Computed values

Calculations on orthorhombic SrPbO3 (Pnma) (partner: Pt(111), face: (0 0 1)) with PBEsol yield a work of adhesion to Pt(111) (PBEsol) of 1.58 J m-2, a wetting ratio W_ad/2γ with Pt(111) (PBEsol) of 0.43 and an interfacial energy γ_int against Pt(111) from DFT-PBEsol of 1.20 J m-2.